Q: What does RPBE//rev-vdW-DF2 give for the reaction Ir(acac)(CO)2* + O* → Ir(CO)2* + CH3C(O)2CHC(CH3)O* on Ir(111) precovered with 7.4 O per nm² (1.61 nm² cell, acac: acetylacetonate) (remark: the barrier may be far too high, as the path may not begin at the reactant's lowest pose; the barrier may be too low, as DFT didn't follow the whole path; DFT didn't follow the whole path)?
A: The E_act vs. separately adsorbed reactants is 3.09 eV.